Relaxed structures from a DFT study of the reaction N-Zr(C5H5)(NH2)2* + NH3 → N-Zr(NH2)3* + CpH (co-reactant's ligand exchange; following N-H* + ZrCp(NMe2)3 → N-Zr(C5H5)(NMe2)2* + HNMe2 and then N-Zr(C5H5)(NMe2)2* + NH3 → N-Zr(C5H5)(NH2)(NMe2)* + HNMe2 and then N-Zr(C5H5)(NH2)(NMe2)* + NH3 → N-Zr(C5H5)(NH2)2* + HNMe2; the grafted Zr is bonded to one NH of the surface) on β-Si3N4(0001) with 6.0 NH2 and 6.0 NH per nm²

They can include metastable forms, forms that only their symmetry keeps from distorting, and reference structures, such as a clean host or a free molecule. Many lattices were held, and may come from another functional. Learned potentials proposed many of the starting structures, and made any amorphous part.

A slab (5 C, 56 H, 72 N, 45 Si and 1 Zr atoms), relaxed in r2SCAN+rVV10 with the first 60 atoms held:
179
Lattice="13.1581 0 0 -6.5791 11.3953 0 0 0 27.5" pbc="T T F"
H 10.907 0.976 6
H 6.859 1.361 6
H 1.971 1.461 6
H 4.328 4.775 6
H 0.28 5.159 6
H 8.55 5.26 6
H -2.251 8.573 6
H 6.859 8.958 6
H 1.971 9.058 6
H 4.546 1.866 6.36
H -0.657 2.727 6.36
H 9.268 3.005 6.359
H -2.033 5.664 6.36
H 5.922 6.525 6.36
H 2.69 6.803 6.359
H 4.546 9.463 6.36
H -0.657 10.323 6.36
H -3.89 10.602 6.359
N 8.772 0 7.197
Si 10.487 0.212 7.197
Si 7.731 1.378 7.197
Si 1.52 2.207 7.197
N -0.203 2.392 7.197
N 4.609 2.426 7.197
N 8.752 2.779 7.197
N 2.193 3.798 7.197
Si 3.908 4.011 7.197
Si 1.152 5.177 7.197
Si 8.099 6.006 7.197
N -1.97 6.225 7.197
N 6.376 6.19 7.197
N 2.173 6.577 7.197
N -4.386 7.597 7.197
Si -2.672 7.809 7.197
Si 7.731 8.975 7.197
Si 1.52 9.804 7.197
N -0.203 9.989 7.197
N 4.609 10.023 7.197
N -4.406 10.375 7.197
N 4.386 0 8.649
N 10.985 1.02 8.649
N 1.97 1.372 8.649
N 6.782 1.406 8.649
Si 5.059 1.591 8.649
Si -1.152 2.42 8.649
Si 9.251 3.586 8.649
N -2.193 3.798 8.649
N 4.406 4.818 8.649
N 0.203 5.205 8.649
N 8.549 5.171 8.649
Si -1.52 5.39 8.649
Si 5.427 6.218 8.649
Si 2.672 7.384 8.649
N 4.386 7.597 8.649
N -2.173 8.617 8.649
N 1.97 8.969 8.649
N 6.782 9.003 8.649
Si 5.059 9.188 8.649
Si -1.152 10.017 8.649
Si -3.908 11.183 8.649
N 8.772 0 10.131
Si 10.493 0.203 10.103
Si 7.738 1.391 10.1
Si 1.504 2.208 10.102
N -0.221 2.393 10.099
N 4.617 2.414 10.092
N 8.76 2.793 10.095
N 2.192 3.798 10.128
Si 3.911 3.999 10.099
Si 1.156 5.188 10.108
Si 8.086 6.006 10.102
N -1.962 6.209 10.097
N 6.361 6.191 10.094
N 2.182 6.588 10.09
N -4.386 7.596 10.133
Si -2.664 7.794 10.101
Si 7.738 8.987 10.102
Si 1.504 9.805 10.098
N -0.22 9.988 10.094
N 4.617 10.012 10.094
N -4.4 10.388 10.093
Si 5.073 1.583 11.549
Si 2.672 7.398 11.545
N 4.38 -0.001 11.64
N 10.989 1.002 11.56
N 1.946 1.375 11.553
N 6.792 1.418 11.552
Si -1.16 2.408 11.566
Si 9.247 3.601 11.558
N 4.416 4.802 11.554
N 0.221 5.224 11.567
N 8.524 5.172 11.56
Si -1.497 5.385 11.561
Si 5.416 6.21 11.552
N 4.389 7.6 11.64
N -2.17 8.597 11.556
N 1.95 8.97 11.551
N 6.794 9.018 11.556
Si 5.075 9.187 11.554
Si -1.171 10.006 11.55
Si -3.919 11.201 11.555
N -2.193 3.798 11.654
N 4.562 2.442 12.932
N 8.752 2.723 12.939
N -2.037 6.247 12.938
N 6.409 6.224 12.945
N 2.201 6.512 12.921
N -0.166 10.028 12.93
N 4.556 10.046 12.938
N -4.41 10.325 12.938
Si 10.474 0.225 13.021
Si 7.72 1.361 13.014
Si 1.54 2.202 13.026
N -0.157 2.407 12.951
Si 3.893 4.013 13.001
Si 1.149 5.16 13.05
Si 8.106 6.008 13.018
Si -2.693 7.825 13.018
Si 7.719 8.966 13.019
Si 1.527 9.81 13.001
N 2.196 3.791 13.157
N 8.761 7.597 13.183
N 2.188 11.39 13.177
H 4.103 1.807 13.59
H 9.519 2.654 13.612
H -2.468 5.61 13.61
H 2.944 6.515 13.615
H 6.084 6.926 13.613
H 4.166 9.411 13.634
H -3.654 10.282 13.622
H -0.492 10.727 13.601
H -0.509 3.027 13.683
N 10.871 1.128 14.431
N 6.715 1.284 14.418
N 2.149 1.406 14.424
N 8.656 5.171 14.431
H -0.524 5.892 14.364
H 1.602 8.007 14.439
N -2.25 8.738 14.416
N 2.02 8.934 14.423
N 6.716 8.894 14.429
H 6.018 2.01 14.526
H 8.366 4.205 14.518
N 4.367 4.838 14.469
H 5.357 5.071 14.487
N 0.234 5.22 14.485
H -1.274 8.983 14.511
H 1.87 0.46 14.638
H 11.814 1.433 14.626
H 6.075 9.663 14.571
H 2.265 1.998 15.243
H 4.149 4.207 15.24
H 10.39 0.841 15.272
H 7.209 1.106 15.283
H 8.495 5.679 15.292
H -2.643 8.412 15.289
H 7.228 8.685 15.277
H 1.785 9.451 15.264
H 3.095 5.89 15.706
H -2.38 5.992 15.955
H 0.265 1.9 16.099
H 2.201 7.172 16.18
N 2.417 6.207 16.414
N -0.264 2.685 16.464
Zr 0.527 4.628 16.478
H -0.409 7.714 16.565
H -1.157 2.346 16.791
C -1.72 5.935 16.811
N 2.291 3.565 17.007
C -0.673 6.827 17.126
H 3.215 3.91 17.241
H 2.91 6.225 17.302
H 2.185 2.661 17.456
H 10.796 4.036 17.771
C -1.698 4.889 17.757
C -0.016 6.339 18.285
C -0.65 5.139 18.676
H 0.822 6.804 18.787
H -0.371 4.511 19.511

A slab (5 C, 56 H, 72 N, 45 Si and 1 Zr atoms), relaxed in r2SCAN+rVV10 with the first 60 atoms held:
179
Lattice="13.1581 0 0 -6.5791 11.3953 0 0 0 27.5" pbc="T T F"
H 10.907 0.976 6
H 6.859 1.361 6
H 1.971 1.461 6
H 4.328 4.775 6
H 0.28 5.159 6
H 8.55 5.26 6
H -2.251 8.573 6
H 6.859 8.958 6
H 1.971 9.058 6
H 4.546 1.866 6.36
H -0.657 2.727 6.36
H 9.268 3.005 6.359
H -2.033 5.664 6.36
H 5.922 6.525 6.36
H 2.69 6.803 6.359
H 4.546 9.463 6.36
H -0.657 10.323 6.36
H -3.89 10.602 6.359
N 8.772 0 7.197
Si 10.487 0.212 7.197
Si 7.731 1.378 7.197
Si 1.52 2.207 7.197
N -0.203 2.392 7.197
N 4.609 2.426 7.197
N 8.752 2.779 7.197
N 2.193 3.798 7.197
Si 3.908 4.011 7.197
Si 1.152 5.177 7.197
Si 8.099 6.006 7.197
N -1.97 6.225 7.197
N 6.376 6.19 7.197
N 2.173 6.577 7.197
N -4.386 7.597 7.197
Si -2.672 7.809 7.197
Si 7.731 8.975 7.197
Si 1.52 9.804 7.197
N -0.203 9.989 7.197
N 4.609 10.023 7.197
N -4.406 10.375 7.197
N 4.386 0 8.649
N 10.985 1.02 8.649
N 1.97 1.372 8.649
N 6.782 1.406 8.649
Si 5.059 1.591 8.649
Si -1.152 2.42 8.649
Si 9.251 3.586 8.649
N -2.193 3.798 8.649
N 4.406 4.818 8.649
N 0.203 5.205 8.649
N 8.549 5.171 8.649
Si -1.52 5.39 8.649
Si 5.427 6.218 8.649
Si 2.672 7.384 8.649
N 4.386 7.597 8.649
N -2.173 8.617 8.649
N 1.97 8.969 8.649
N 6.782 9.003 8.649
Si 5.059 9.188 8.649
Si -1.152 10.017 8.649
Si -3.908 11.183 8.649
N 8.772 0.001 10.136
Si 10.493 0.201 10.1
Si 7.736 1.39 10.103
Si 1.507 2.209 10.101
N -0.22 2.391 10.094
N 4.617 2.412 10.095
N 8.761 2.792 10.096
N 2.191 3.798 10.123
Si 3.911 3.998 10.102
Si 1.157 5.19 10.107
Si 8.083 6.008 10.1
N -1.966 6.211 10.093
N 6.36 6.19 10.095
N 2.179 6.592 10.093
N -4.386 7.597 10.136
Si -2.664 7.798 10.1
Si 7.738 8.988 10.101
Si 1.507 9.803 10.103
N -0.217 9.991 10.094
N 4.617 10.011 10.094
N -4.397 10.386 10.092
N 4.388 0.003 11.648
N 10.992 1.007 11.557
N 1.951 1.372 11.551
N 6.796 1.425 11.561
Si 5.072 1.594 11.563
Si -1.158 2.414 11.556
Si 9.248 3.602 11.553
N 4.411 4.796 11.552
N 0.215 5.227 11.561
N 8.53 5.173 11.557
Si -1.498 5.39 11.553
Si 5.408 6.199 11.554
Si 2.662 7.393 11.559
N 4.383 7.593 11.643
N -2.164 8.602 11.553
N 1.953 8.973 11.558
N 6.791 9.018 11.554
Si 5.071 9.176 11.551
Si -1.161 10.011 11.554
Si -3.91 11.199 11.551
N -2.193 3.802 11.656
N -0.157 2.427 12.937
N 4.563 2.458 12.945
N 8.759 2.727 12.943
N 6.415 6.217 12.935
N -2.049 6.255 12.927
N 2.174 6.524 12.941
N -0.155 10.03 12.938
N 4.554 10.039 12.933
N -4.397 10.313 12.928
Si 10.478 0.218 13.007
Si 7.723 1.365 13.024
Si 1.544 2.209 13.017
Si 3.89 4.032 13.026
Si 8.104 6.017 13.005
Si -2.695 7.837 13.012
Si 7.716 8.965 13.016
Si 1.539 9.806 13.02
N 2.189 3.797 13.149
Si 1.139 5.16 13.051
N 8.777 0.005 13.192
N 8.763 7.6 13.184
H 4.137 1.836 13.635
H 9.515 2.68 13.623
H -0.466 3.139 13.601
H -2.499 5.623 13.586
H 2.942 6.463 13.612
H 6.064 6.881 13.626
H 4.12 9.406 13.608
H -3.634 10.255 13.606
H -0.483 10.732 13.604
H -0.596 5.831 14.287
H 1.812 0.385 14.433
N 10.989 1.08 14.442
N 6.724 1.298 14.428
N 2.073 1.365 14.428
N 4.295 4.943 14.42
N 0.154 5.152 14.444
N 8.631 5.175 14.448
N -2.253 8.754 14.403
N 6.718 8.899 14.427
N 2.097 8.969 14.426
H 12 1.19 14.482
H 8.254 4.232 14.507
H 1.827 7.998 14.525
H -1.284 9.022 14.502
H 6.036 9.639 14.537
H 6.029 2.02 14.559
H 5.256 5.142 14.648
H 3.693 4.807 15.229
H 10.661 0.59 15.27
H 7.193 1.056 15.29
H 1.683 1.811 15.26
H 8.346 5.703 15.269
H -2.661 8.465 15.282
H 7.232 8.745 15.285
H 1.995 9.479 15.294
H 11.113 2.996 15.385
H 10.457 4.482 15.468
N -2.063 3.848 15.958
H -0.12 7.829 16
Zr 0.22 4.622 16.47
H 2.728 3.458 16.618
H -0.597 1.885 16.754
H 10.627 3.588 16.823
N 2.269 4.34 16.822
H -2.337 6.546 16.782
N 0.166 2.543 16.862
C -0.208 7.181 16.861
C -1.368 6.49 17.262
H 0.884 2.092 17.417
H 2.88 4.878 17.423
H 1.869 7.134 17.648
C 0.843 6.802 17.722
C -1.041 5.696 18.396
C 0.324 5.899 18.684
H -1.718 5.056 18.947
H 0.884 5.417 19.474

A slab (5 C, 53 H, 71 N, 45 Si and 1 Zr atoms), relaxed in r2SCAN+rVV10 with the first 60 atoms held:
175
Lattice="13.1581 0 0 -6.5791 11.3953 0 0 0 27.5" pbc="T T F"
H 10.907 0.976 6
H 6.859 1.361 6
H 1.971 1.461 6
H 4.328 4.775 6
H 0.28 5.159 6
H 8.55 5.26 6
H -2.251 8.573 6
H 6.859 8.958 6
H 1.971 9.058 6
H 4.546 1.866 6.36
H -0.657 2.727 6.36
H 9.268 3.005 6.359
H -2.033 5.664 6.36
H 5.922 6.525 6.36
H 2.69 6.803 6.359
H 4.546 9.463 6.36
H -0.657 10.323 6.36
H -3.89 10.602 6.359
N 8.772 0 7.197
Si 10.487 0.212 7.197
Si 7.731 1.378 7.197
Si 1.52 2.207 7.197
N -0.203 2.392 7.197
N 4.609 2.426 7.197
N 8.752 2.779 7.197
N 2.193 3.798 7.197
Si 3.908 4.011 7.197
Si 1.152 5.177 7.197
Si 8.099 6.006 7.197
N -1.97 6.225 7.197
N 6.376 6.19 7.197
N 2.173 6.577 7.197
N -4.386 7.597 7.197
Si -2.672 7.809 7.197
Si 7.731 8.975 7.197
Si 1.52 9.804 7.197
N -0.203 9.989 7.197
N 4.609 10.023 7.197
N -4.406 10.375 7.197
N 4.386 0 8.649
N 10.985 1.02 8.649
N 1.97 1.372 8.649
N 6.782 1.406 8.649
Si 5.059 1.591 8.649
Si -1.152 2.42 8.649
Si 9.251 3.586 8.649
N -2.193 3.798 8.649
N 4.406 4.818 8.649
N 0.203 5.205 8.649
N 8.549 5.171 8.649
Si -1.52 5.39 8.649
Si 5.427 6.218 8.649
Si 2.672 7.384 8.649
N 4.386 7.597 8.649
N -2.173 8.617 8.649
N 1.97 8.969 8.649
N 6.782 9.003 8.649
Si 5.059 9.188 8.649
Si -1.152 10.017 8.649
Si -3.908 11.183 8.649
N 8.771 0 10.134
Si 10.492 0.2 10.1
Si 7.736 1.39 10.103
Si 1.507 2.208 10.104
N -0.219 2.391 10.094
N 4.616 2.411 10.096
N 8.759 2.792 10.095
N 2.191 3.798 10.132
Si 3.913 3.998 10.103
Si 1.158 5.189 10.104
Si 8.084 6.007 10.101
N -1.963 6.212 10.094
N 6.36 6.189 10.094
N 2.181 6.59 10.092
N -4.386 7.598 10.134
Si -2.664 7.797 10.101
Si 7.738 8.988 10.101
Si 1.506 9.804 10.101
N -0.219 9.99 10.094
N 4.617 10.011 10.093
N -4.398 10.39 10.094
N 4.387 0.001 11.649
N 10.989 1.004 11.554
N 1.949 1.375 11.562
N 6.794 1.424 11.559
Si 5.072 1.591 11.561
Si -1.165 2.413 11.552
Si 9.245 3.602 11.554
N -2.195 3.801 11.646
N 4.411 4.795 11.555
N 0.215 5.226 11.558
N 8.53 5.174 11.556
Si -1.503 5.387 11.554
Si 5.413 6.2 11.555
Si 2.67 7.398 11.552
N 4.388 7.595 11.64
N -2.164 8.599 11.556
N 1.952 8.971 11.555
N 6.795 9.02 11.555
Si 5.075 9.18 11.551
Si -1.162 10.008 11.555
Si -3.911 11.199 11.555
N -0.162 2.434 12.931
N 4.554 2.454 12.943
N 8.76 2.723 12.939
N -2.035 6.247 12.937
N 6.423 6.221 12.933
N 2.187 6.522 12.931
N -0.156 10.024 12.939
N 4.557 10.042 12.931
N -4.393 10.313 12.935
Si 10.475 0.22 13.008
Si 7.724 1.365 13.02
Si 1.533 2.212 13.026
Si 3.894 4.032 13.029
Si 1.147 5.168 13.031
Si 8.112 6.009 13.015
Si -2.688 7.827 13.015
Si 7.722 8.96 13.017
Si 1.539 9.805 13.017
N 8.772 0.001 13.184
N 2.187 3.8 13.183
N 8.769 7.597 13.184
H 4.149 1.828 13.641
H 9.515 2.686 13.623
H -0.525 3.068 13.639
H -2.483 5.615 13.603
H 2.959 6.456 13.599
H 6.075 6.89 13.621
H 4.133 9.409 13.612
H -3.622 10.242 13.603
H -0.481 10.728 13.605
H -0.552 5.927 14.301
H 1.806 0.373 14.421
N 10.954 1.095 14.429
N 6.722 1.296 14.425
N 2.036 1.362 14.449
N 4.328 4.947 14.413
N 8.675 5.173 14.426
N -2.243 8.739 14.41
N 6.721 8.896 14.425
N 2.102 8.967 14.419
H 11.958 1.201 14.534
H 8.35 4.221 14.541
N 0.182 5.229 14.455
H 1.838 7.995 14.519
H -1.274 9.008 14.508
H 6.049 9.642 14.546
H 6.047 2.038 14.557
H 5.299 5.156 14.589
H 10.556 0.692 15.271
H 7.211 1.079 15.284
H 1.602 1.771 15.274
H 3.784 4.78 15.254
H 8.547 5.704 15.279
H -2.652 8.449 15.287
H 7.229 8.717 15.282
H 2.014 9.477 15.289
H -1.297 2.696 15.91
H 0.034 7.872 16.056
Zr 0.498 4.714 16.418
N -0.492 2.903 16.496
H 2.817 3.272 16.466
H -2.109 6.425 16.775
N 2.437 4.133 16.852
C -0.017 7.191 16.894
H -0.509 2.262 17.283
C -1.146 6.425 17.272
H 3.084 4.481 17.547
H 2.053 7.247 17.708
C 1.045 6.856 17.761
C -0.785 5.631 18.391
C 0.57 5.897 18.69
H -1.428 4.934 18.909
H 1.148 5.433 19.478

A slab (50 H, 72 N, 45 Si and 1 Zr atoms), relaxed in r2SCAN+rVV10 with the first 60 atoms held:
168
Lattice="13.1581 0 0 -6.5791 11.3953 0 0 0 27.5" pbc="T T F"
H 10.907 0.976 6
H 6.859 1.361 6
H 1.971 1.461 6
H 4.328 4.775 6
H 0.28 5.159 6
H 8.55 5.26 6
H -2.251 8.573 6
H 6.859 8.958 6
H 1.971 9.058 6
H 4.546 1.866 6.36
H -0.657 2.727 6.36
H 9.268 3.005 6.359
H -2.033 5.664 6.36
H 5.922 6.525 6.36
H 2.69 6.803 6.359
H 4.546 9.463 6.36
H -0.657 10.323 6.36
H -3.89 10.602 6.359
N 8.772 0 7.197
Si 10.487 0.212 7.197
Si 7.731 1.378 7.197
Si 1.52 2.207 7.197
N -0.203 2.392 7.197
N 4.609 2.426 7.197
N 8.752 2.779 7.197
N 2.193 3.798 7.197
Si 3.908 4.011 7.197
Si 1.152 5.177 7.197
Si 8.099 6.006 7.197
N -1.97 6.225 7.197
N 6.376 6.19 7.197
N 2.173 6.577 7.197
N -4.386 7.597 7.197
Si -2.672 7.809 7.197
Si 7.731 8.975 7.197
Si 1.52 9.804 7.197
N -0.203 9.989 7.197
N 4.609 10.023 7.197
N -4.406 10.375 7.197
N 4.386 0 8.649
N 10.985 1.02 8.649
N 1.97 1.372 8.649
N 6.782 1.406 8.649
Si 5.059 1.591 8.649
Si -1.152 2.42 8.649
Si 9.251 3.586 8.649
N -2.193 3.798 8.649
N 4.406 4.818 8.649
N 0.203 5.205 8.649
N 8.549 5.171 8.649
Si -1.52 5.39 8.649
Si 5.427 6.218 8.649
Si 2.672 7.384 8.649
N 4.386 7.597 8.649
N -2.173 8.617 8.649
N 1.97 8.969 8.649
N 6.782 9.003 8.649
Si 5.059 9.188 8.649
Si -1.152 10.017 8.649
Si -3.908 11.183 8.649
N 8.772 -0.001 10.126
Si 10.491 0.199 10.101
Si 7.74 1.388 10.1
Si 1.507 2.213 10.09
N -0.218 2.387 10.092
N 4.613 2.415 10.097
N 8.758 2.794 10.095
N 2.192 3.801 10.139
Si 3.912 4.004 10.103
Si 1.157 5.194 10.109
Si 8.085 6.009 10.101
N -1.958 6.21 10.099
N 6.359 6.19 10.092
N 2.181 6.593 10.096
N -4.386 7.598 10.13
Si -2.664 7.794 10.103
Si 7.737 8.988 10.103
Si 1.508 9.804 10.102
N -0.217 9.987 10.093
N 4.619 10.012 10.095
N -4.398 10.389 10.095
N 1.974 1.38 11.536
Si 5.076 1.582 11.549
Si -1.17 2.403 11.546
N 10.98 1.004 11.554
N 6.795 1.407 11.553
Si 9.246 3.608 11.555
N 4.397 4.814 11.552
N 0.223 5.21 11.565
N 8.538 5.182 11.554
Si -1.494 5.386 11.565
Si 5.414 6.215 11.553
Si 2.667 7.4 11.561
N 4.386 7.606 11.649
N -2.169 8.6 11.555
N 1.952 8.975 11.556
N 6.798 9.029 11.559
Si 5.077 9.193 11.56
Si -1.159 9.999 11.552
Si -3.903 11.194 11.553
N -2.187 11.389 11.645
N -2.191 3.798 11.652
N -0.154 2.387 12.919
N 4.565 2.462 12.919
N 8.739 2.738 12.936
N 6.435 6.246 12.921
N -1.998 6.256 12.946
N 2.17 6.529 12.941
N -0.157 10.009 12.936
N 4.568 10.063 12.942
N -4.408 10.348 12.95
Si 10.475 0.239 13.029
Si 7.728 1.365 13.011
Si 1.538 2.219 12.968
Si 3.924 4.044 13.034
Si 8.127 6.023 13.014
Si -2.67 7.825 13.023
Si 7.729 8.973 13.023
Si 1.539 9.802 13.021
Si 1.123 5.183 13.062
N 2.205 3.797 13.231
N -4.376 7.613 13.179
N 2.185 11.394 13.174
H 9.503 2.676 13.613
H -0.516 3.039 13.617
H 2.908 6.496 13.647
H 6.098 6.929 13.601
H 4.148 9.428 13.623
H -3.652 10.29 13.634
H -0.538 10.633 13.644
H -2.385 5.628 13.651
H 4.709 1.936 13.772
N 10.843 1.15 14.436
N 4.4 4.925 14.419
H 5.371 5.208 14.45
N 8.683 5.192 14.421
N -2.234 8.732 14.433
N 6.727 8.898 14.426
N 2.098 8.98 14.429
N 6.74 1.353 14.451
N 1.849 1.491 14.538
H 8.39 4.233 14.549
N 0.296 4.992 14.524
H 1.797 8.031 14.599
H -1.243 8.862 14.593
H 6.036 9.623 14.56
H 1.359 0.608 14.652
H 2.83 1.31 14.725
H 11.753 1.476 14.737
H 6.391 2.256 14.754
H -0.461 5.621 14.758
H 7.209 0.909 15.231
H 10.256 0.959 15.236
H 4.113 4.444 15.278
H 8.616 5.719 15.282
H -2.687 8.395 15.274
H 7.198 8.659 15.287
H 2.128 9.526 15.279
Zr 1.256 3.592 15.851
N -0.188 2.261 16.532
H -0.073 1.257 16.595
H 3.695 2.264 16.569
N 3.22 3.16 16.568
H -0.899 2.543 17.196
H 0.728 5.945 17.186
H 3.626 3.718 17.311
N 1.045 4.998 17.347
H 1.258 4.89 18.332

A slab (50 H, 72 N, 45 Si and 1 Zr atoms), relaxed in r2SCAN+rVV10 with the first 60 atoms held:
168
Lattice="13.1581 0 0 -6.5791 11.3953 0 0 0 27.5" pbc="T T F"
H 10.907 0.976 6
H 6.859 1.361 6
H 1.971 1.461 6
H 4.328 4.775 6
H 0.28 5.159 6
H 8.55 5.26 6
H -2.251 8.573 6
H 6.859 8.958 6
H 1.971 9.058 6
H 4.546 1.866 6.36
H -0.657 2.727 6.36
H 9.268 3.005 6.359
H -2.033 5.664 6.36
H 5.922 6.525 6.36
H 2.69 6.803 6.359
H 4.546 9.463 6.36
H -0.657 10.323 6.36
H -3.89 10.602 6.359
N 8.772 0 7.197
Si 10.487 0.212 7.197
Si 7.731 1.378 7.197
Si 1.52 2.207 7.197
N -0.203 2.392 7.197
N 4.609 2.426 7.197
N 8.752 2.779 7.197
N 2.193 3.798 7.197
Si 3.908 4.011 7.197
Si 1.152 5.177 7.197
Si 8.099 6.006 7.197
N -1.97 6.225 7.197
N 6.376 6.19 7.197
N 2.173 6.577 7.197
N -4.386 7.597 7.197
Si -2.672 7.809 7.197
Si 7.731 8.975 7.197
Si 1.52 9.804 7.197
N -0.203 9.989 7.197
N 4.609 10.023 7.197
N -4.406 10.375 7.197
N 4.386 0 8.649
N 10.985 1.02 8.649
N 1.97 1.372 8.649
N 6.782 1.406 8.649
Si 5.059 1.591 8.649
Si -1.152 2.42 8.649
Si 9.251 3.586 8.649
N -2.193 3.798 8.649
N 4.406 4.818 8.649
N 0.203 5.205 8.649
N 8.549 5.171 8.649
Si -1.52 5.39 8.649
Si 5.427 6.218 8.649
Si 2.672 7.384 8.649
N 4.386 7.597 8.649
N -2.173 8.617 8.649
N 1.97 8.969 8.649
N 6.782 9.003 8.649
Si 5.059 9.188 8.649
Si -1.152 10.017 8.649
Si -3.908 11.183 8.649
N 8.772 -0.001 10.127
Si 10.491 0.199 10.101
Si 7.74 1.388 10.1
Si 1.507 2.213 10.09
N -0.218 2.387 10.092
N 4.613 2.415 10.097
N 8.758 2.794 10.095
N 2.192 3.801 10.139
Si 3.912 4.004 10.103
Si 1.157 5.194 10.109
Si 8.085 6.009 10.101
N -1.958 6.21 10.099
N 6.359 6.19 10.093
N 2.181 6.593 10.096
N -4.386 7.599 10.13
Si -2.664 7.795 10.103
Si 7.737 8.988 10.103
Si 1.508 9.804 10.102
N -0.217 9.987 10.093
N 4.619 10.012 10.095
N -4.398 10.389 10.095
N 1.973 1.38 11.536
Si 5.076 1.582 11.549
Si -1.171 2.403 11.546
N 10.98 1.004 11.553
N 6.795 1.407 11.553
Si 9.246 3.608 11.555
N 4.397 4.813 11.552
N 0.223 5.211 11.565
N 8.538 5.182 11.554
Si -1.494 5.386 11.565
Si 5.414 6.215 11.553
Si 2.667 7.4 11.561
N 4.386 7.605 11.649
N -2.169 8.6 11.555
N 1.952 8.975 11.556
N 6.798 9.029 11.559
Si 5.077 9.193 11.561
Si -1.159 9.999 11.552
Si -3.904 11.193 11.554
N -2.187 11.389 11.645
N -2.191 3.798 11.652
N -0.155 2.39 12.919
N 4.566 2.462 12.919
N 8.739 2.738 12.936
N 6.435 6.245 12.921
N -1.999 6.256 12.946
N 2.17 6.528 12.941
N -0.157 10.01 12.936
N 4.567 10.063 12.942
Si 10.475 0.239 13.029
Si 7.727 1.365 13.01
Si 1.538 2.219 12.968
Si 3.924 4.045 13.034
Si 8.127 6.022 13.014
Si -2.67 7.825 13.023
Si 7.728 8.973 13.023
Si 1.538 9.802 13.021
N -4.408 10.348 12.95
Si 1.123 5.182 13.062
N 2.205 3.797 13.23
N -4.377 7.613 13.18
N 2.185 11.394 13.174
H 9.504 2.675 13.612
H -0.515 3.047 13.613
H 2.91 6.495 13.645
H 6.096 6.927 13.602
H 4.149 9.428 13.625
H -3.653 10.29 13.634
H -0.536 10.636 13.642
H -2.388 5.628 13.65
H 4.698 1.932 13.771
N 10.843 1.151 14.434
N 6.739 1.353 14.45
N 4.398 4.926 14.42
N 8.683 5.191 14.421
N -2.234 8.733 14.433
N 6.727 8.899 14.427
N 2.098 8.978 14.429
N 1.843 1.492 14.539
H 8.392 4.231 14.547
N 0.293 4.991 14.523
H 5.37 5.205 14.455
H 1.357 0.605 14.649
H 1.798 8.027 14.592
H -1.243 8.865 14.589
H 6.039 9.627 14.563
H 2.824 1.315 14.733
H 11.754 1.479 14.73
H 6.384 2.254 14.748
H -0.464 5.621 14.753
H 7.213 0.916 15.232
H 10.262 0.956 15.237
H 4.104 4.448 15.279
H 8.615 5.716 15.283
H -2.682 8.392 15.275
H 7.2 8.658 15.287
H 2.116 9.52 15.281
Zr 1.239 3.59 15.856
N -0.2 2.254 16.536
H -0.092 1.249 16.598
H 3.688 2.278 16.57
N 3.206 3.17 16.572
H -0.91 2.541 17.199
H 0.707 5.948 17.182
H 3.607 3.729 17.316
N 1.007 4.996 17.35
H 1.209 4.888 18.336
